We ran PBEsol on r²SCAN geometries on the recoil ejection of H from the surface of Si(111), with one H on each top Si atom, then modified (added H: 1.7 per nm²) (kick along the outward normal to the H atom, which has 1 H-Si bond to the surface and is outermost, 1.15 nm² cell at 0 K) (remark: the same calculation in r2SCAN missed its lab check on differences between elements' cohesive energies) and found that its frozen-atom removal energy (to take neutral H far away with every atom frozen) is 3.47 eV.
When the recoil ejection of Ga from the surface of clean GaN(10-10) surface (T = 0 K, cell area A = 0.99 nm², outward recoil ⊥ surface, Ga bound to 4 substrate N atoms, height −0.82 Å relative to the topmost atom) is calculated with RPBE on r²SCAN geometries (remark: not checked against measurements), the frozen-atom removal energy (to take neutral Ga far away with every atom frozen) is 9.22 eV.
When the recoil ejection of CuH from the surface of initially bare Cu(111), then modified (added H: 4.6 per nm²) (kick along the outward normal to the group CuH as a whole with ligands that it shared with its neighbours, which has 9 Cu-Cu, 1 Cu-H and 2 H-Cu bonds to the surface and whose Cu lies 0.91 Å below the highest atom, 0.66 nm² cell at 0 K) is calculated with RPBE on r²SCAN geometries (remark: the same calculation in r2SCAN missed its lab check on differences between elements' cohesive energies), the frozen-atom removal energy (to take neutral CuH far away with every atom frozen) is 3.59 eV.
We ran r²SCAN+rVV10 on r²SCAN geometries on the recoil ejection of O from the surface of bare bixbyite Y2O3(111) (T = 0 K, cell area A = 1.94 nm², outward recoil ⊥ surface, O bound to 4 substrate Y atoms, height −1.36 Å relative to the topmost atom) (remark: not checked against measurements) and found that its frozen-atom removal energy (to take neutral O far away with every atom frozen) is 9.58 eV.
We ran PBEsol on r²SCAN geometries on the recoil ejection of SiCl from the surface of Si0.5Ge0.5(100)-(2×1), with one H on each dimer atom, then modified (H replaced by Cl: 1.6 per nm²) (kick along the outward normal to the group SiCl as a whole, which has 3 Si-Ge bonds to the surface and whose Si lies 1.94 Å below the highest atom, 1.22 nm² cell at 0 K) (remark: not checked against measurements) and found that its frozen-atom removal energy (to take neutral SiCl far away with every atom frozen) is 5.81 eV.
When the recoil ejection of AlH from the surface of pristine Al(111) after an uptake of 1.2 H atoms nm⁻² (kick along the outward normal to the group AlH as a whole, which has 9 Al-Al and 2 H-Al bonds to the surface and whose Al lies 0.86 Å below the highest atom, 0.83 nm² cell at 0 K) is calculated with PBEsol on r²SCAN geometries (remark: the same calculation in r2SCAN missed its lab check on differences between elements' cohesive energies), the frozen-atom removal energy (to take neutral AlH far away with every atom frozen) is 3.73 eV.
When the recoil ejection of N from the surface of initially bare cubic TaN(100), then modified (added O: 5.2 per nm²) (T = 0 K, cell area A = 0.77 nm², outward recoil ⊥ surface, N bound to 3 substrate Ta atoms, height −0.81 Å relative to the topmost atom) is calculated with PBEsol on r²SCAN geometries (remark: not checked against measurements), the frozen-atom removal energy (to take neutral N far away with every atom frozen) is 8.73 eV.
When the recoil ejection of S from the surface of pristine Mo(110) after an uptake of 14.3 S atoms nm⁻² (momentum imparted along the outward normal to the topmost atom, S, held to the surface by 1 S-Mo bond, 0.84 nm² surface cell at 0 K) is calculated with PBEsol on r²SCAN geometries (remark: the same calculation in r2SCAN missed its lab check on differences between elements' cohesive energies), the frozen-atom removal energy (to take neutral S far away with every atom frozen) is 5.24 eV.
When the recoil ejection of HfBr2 from the surface of m-HfO2(-111) surface, modified from bare by replacing O with 2 Br (5.3 nm⁻²) (kick away from the surface along its normal, on HfBr2 as a whole, 3 Hf-Br and 1 Hf-O anchoring bonds, Hf 2.07 Å below the topmost atom, 1.31 nm² cell, 0 K) is calculated with r²SCAN+rVV10 on r²SCAN geometries (remark: not checked against measurements), the frozen-atom removal energy (to take neutral HfBr2 far away with every atom frozen) is 11.60 eV.
When the recoil ejection of Ru from the surface of bare (10-10) face of Ru (kick at 25° to the outward normal, random open azimuth, to the outermost Ru (tied to the surface by 8 Ru-Ru bonds), 0.92 nm² in-plane cell, 0 K) is calculated with PBEsol on r²SCAN geometries (remark: the same calculation in r2SCAN missed its lab check on differences between elements' cohesive energies), the frozen-atom removal energy (to take neutral Ru far away with every atom frozen) is 9.28 eV.
When the recoil ejection of O from the surface of bare TiO2(110) (rutile) (outermost O atom with 2 O-Ti bonds to the surface, recoil along the outward surface normal, 1.15 nm² cell, 0 K) is calculated with PBEsol on r²SCAN geometries (remark: not checked against measurements), the frozen-atom removal energy (to take neutral O far away with every atom frozen) is 8.54 eV.
When the recoil ejection of V from the surface of clean VN(100) surface (T = 0 K, cell area A = 0.67 nm², outward recoil ⊥ surface, V bound to 5 substrate N atoms, height −0.33 Å relative to the topmost atom) is calculated with RPBE on r²SCAN geometries (remark: not checked against measurements; the free atom's calculated spin isn't the real one's), the frozen-atom removal energy (to take neutral V far away with every atom frozen) is 7.34 eV.
We ran RPBE on r²SCAN geometries on the recoil ejection of NH3 from the surface of NH2/NH3 (3:1) on AlN(0001), one ligand per top Al atom (COM kick to NH3 along the outward normal, 1 N-Al bond to slab, group's N at depth 0.61 Å from topmost atom, A_cell = 1.00 nm², T = 0 K) (remark: not checked against measurements) and found that its frozen-atom removal energy (to take neutral NH3 far away with every atom frozen) is 1.59 eV.
We ran r²SCAN+rVV10 on r²SCAN geometries on the recoil ejection of Pd from the surface of bare (111) face of Pd (outward normal recoil of the highest atom, an Pd with 9 Pd-Pd surface bonds, cell area 0.79 nm², 0 K) (remark: the same calculation in r2SCAN missed its lab check on differences between elements' cohesive energies; r2SCAN probably overstates the slab's magnetism) and found that its frozen-atom removal energy (to take neutral Pd far away with every atom frozen) is 5.61 eV.
When the recoil ejection of SiF(OH) from the surface of α-quartz SiO2(0001) (9.7 geminal Si–OH per nm²) modified with HF at 0.7 nm⁻² (center-of-mass impulse on SiF(OH) along the outward normal, with its Si atom 3.17 Å below the highest atom and 2 Si-O bonds to the substrate, cell area 1.44 nm², T = 0 K) is calculated with RPBE on r²SCAN geometries (remark: not checked against measurements), the frozen-atom removal energy (to take neutral SiF(OH) far away with every atom frozen) is 9.59 eV.
When the recoil ejection of H from the surface of amorphous InGaZnO4 bearing OH, in a rearranged configuration (momentum imparted along the outward normal to the topmost atom, H, held to the surface by 1 H-O bond, 1.16 nm² surface cell at 0 K) is calculated with r²SCAN (remark: not checked against measurements; a learned potential made the glass), the frozen-atom removal energy (to take neutral H far away with every atom frozen) is 5.12 eV.
We ran RPBE on r²SCAN geometries on the recoil ejection of TiO2 from the surface of initially bare TiN(100), with N replaced by O at 5.6 per nm² (whole-group outward normal kick of TiO2 (shared ligands counted), surface bonds 3 Ti-N + 8 O-Ti, Ti depth 0.27 Å below the highest atom, 0.71 nm² cell at 0 K) (remark: not checked against measurements) and found that its frozen-atom removal energy (to take neutral TiO2 far away with every atom frozen) is 14.18 eV.
We ran HSE06 on r²SCAN geometries on the recoil ejection of O from the surface of clean Cu2O(111) surface (T = 0 K, cell area A = 1.24 nm², outward recoil ⊥ surface, O bound to 4 substrate Cu atoms, height −1.14 Å relative to the topmost atom) (remark: not checked against measurements) and found that its frozen-atom removal energy (to take neutral O far away with every atom frozen) is 6.34 eV.
When the recoil ejection of WH from the surface of initially bare W(110), then modified (added H: 7.1 per nm²) (kick along the outward normal to the group WH as a whole with ligands that it shared with its neighbours, which has 10 W-W, 2 W-H and 2 H-W bonds to the surface and whose W lies 1.07 Å below the highest atom, 0.85 nm² cell at 0 K) is calculated with r²SCAN+rVV10 on r²SCAN geometries (remark: the same calculation in r2SCAN missed its lab check on differences between elements' cohesive energies), the frozen-atom removal energy (to take neutral WH far away with every atom frozen) is 10.97 eV.
We ran RPBE on r²SCAN geometries on the recoil ejection of Mo from the surface of monolayer of MoS2, then modified (S replaced by O: 0.7 per nm²) (kick along the outward normal to the Mo atom, which has 5 Mo-S and 1 Mo-O bonds to the surface and lies 1.63 Å below the highest atom, 1.40 nm² cell at 0 K) (remark: not checked against measurements) and found that its frozen-atom removal energy (to take neutral Mo far away with every atom frozen) is 13.09 eV.